Calculated properties

ordered NbAs0.5P0.5 in Imm2, No. 44 was studied in PW91 (remark: doubtful), where its density of states N(E) averaged over approximately E_F ± 0.2 eV equals 0.174 states/eV per atom and its mean Fermi velocity ⟨v_F⟩ equals 3.101 10⁵ m/s.
the W3TaSi8(010) surface in Cmmm, No. 65 (3.9 Å film) was studied in PBE, where its density of states N(E) averaged over approximately E_F ± 0.2 eV equals 0.991 states/eV per atom.
the D022 niobium trialuminide(100) surface in I4/mmm, No. 139 (7.6 Å film) was studied in PBE, where its density of states N(E) averaged over approximately E_F ± 0.2 eV equals 0.597 states/eV per atom.
Within PBE, In2NiCo in P4/mmm, No. 123 is found to have a density of states N(E) averaged over approximately E_F ± 0.2 eV of 0.536 states/eV per atom, a mean Fermi velocity ⟨v_F⟩ of 4.784 10⁵ m/s, a spin polarization around the Fermi energy of -4.51 % and a highest spin moment of any atom of 0.614 μB.